* Sn3AsO4F3 [R3, no. 146]: PBEsol bulk modulus 12 GPa
* AlNbO4 [Pnc2]: PBEsol bulk modulus 200 GPa
* CaZnGe [P4/nmm, no. 129]: PET-OMAD-S (machine-learned potential) bulk modulus 58 GPa
* NaSnAs [P3m1, no. 156]: PBEsol bulk modulus 29 GPa
* Ga3Al3N4As2 [P3m1]: PET-OMat-S (machine-learned potential) bulk modulus 109 GPa
* CsAg2Bi [Pmmn, no. 59]: PBEsol bulk modulus 21 GPa
* NaZr2PTe2 [R-3m, no. 166]: MACE-MPA-0 (machine-learned potential) bulk modulus 54 GPa
* NbMo3 [P42/mmc]: PET-MAD-S 1.6 (machine-learned potential) bulk modulus 197 GPa
* Y2Cu3Al [Cm, no. 8]: PBEsol bulk modulus 90 GPa
* Au2SnBi2 [P21/m, no. 11]: PBEsol bulk modulus 68 GPa
* Sn2ZrSe5Te [Cm, no. 8]: rVV10 bulk modulus 33 GPa
* Pt2Mg3In [Pn-3m, no. 224]: PBEsol bulk modulus 84 GPa
* Cd3Zn2Te5 [R3m]: PET-MAD-S 1.6+D3(BJ) (machine-learned potential) bulk modulus 43 GPa
* SrRu2GeAs [I4mm, no. 107]: PBEsol bulk modulus 98 GPa
* MgZrGa6 [P4/mmm, no. 123]: PBEsol bulk modulus 81 GPa
* Ca3Ag2Zn [Cmmm]: PET-MAD-S 1.6 (machine-learned potential) bulk modulus 41 GPa